Simulation summary

compound & symmetry & experiment & method & result \\
\hline
monoclinic Zn$_{3}$Te$_{2}$S & Cc, #9 & - & HSE & calculated lowest direct bandgap 2.35 eV; calculated electronic band gap E$_{g}$ with SOC included 2.15 eV \\
orthorhombic Ag$_{2}$SiSe$_{3}$ & Cmc2$_{1}$, #36 & - & HSE & calculated lowest direct bandgap 1.80 eV; calculated electronic band gap E$_{g}$ with SOC included 1.48 eV \\
tetragonal ordered MgTe$_{0.8}$S$_{0.2}$ & I$\bar{4}$, #82 & - & HSE & calculated lowest direct bandgap 3.30 eV; calculated electronic band gap E$_{g}$ with SOC included 3.05 eV \\
trigonal GdCrTeO$_{6}$ & P$\bar{3}$1c, #163 & - & HSE & calculated lowest direct bandgap 4.51 eV \\
Mg2ZnAs2 & Ibca & - & HSE & calculated lowest direct bandgap 1.70 eV; calculated electronic band gap E$_{g}$ with SOC included 1.62 eV \\
tetragonal ordered MgSe$_{0.5}$S$_{0.5}$ & P$\bar{4}$m2, #115 & - & HSE & calculated lowest direct bandgap 3.86 eV; calculated electronic band gap E$_{g}$ with SOC included 3.75 eV \\
spinel MnCr2S4 & Fd-3m & - & r²SCAN & calculated lowest direct bandgap 1.48 eV \\
cubic indium digermanate & Fd$\bar{3}$m, #227 & In2Ge2O7 (C2/m): band gap = 4.43 eV & HSE & calculated lowest direct bandgap 3.17 eV; calculated electronic band gap E$_{g}$ with SOC included 3.15 eV; D$_{calc}$ 7.05 g/cm3; energy relative to the most stable decomposition products 30 meV atom⁻¹ \\
sulvanite-type copper tantalum sulfide & - & band gap = 2.75 eV (sulvanite) & HSEsol & calculated lowest direct bandgap 3.46 eV; calculated electronic band gap E$_{g}$ with SOC included 2.88 eV; D$_{calc}$ 5.04 g/cm3; energy relative to the most stable decomposition products -71 meV atom⁻¹ \\
monoclinic ordered HgI$_{1.5}$Br$_{0.5}$ & Cm, #8 & - & HSE & calculated lowest direct bandgap 2.84 eV; calculated electronic band gap E$_{g}$ with SOC included 2.53 eV \\
hexagonal gallium(III) nitride & - & band gap = 3.4 eV (2H), band gap = 3.5 eV (hexagonal, 0 K) & HSE & calculated lowest direct bandgap 3.16 eV; calculated electronic band gap E$_{g}$ with SOC included 3.16 eV \\
MgCd4Te5 & I-4m2 & - & HSE & calculated lowest direct bandgap 1.79 eV; calculated electronic band gap E$_{g}$ with SOC included 1.50 eV \\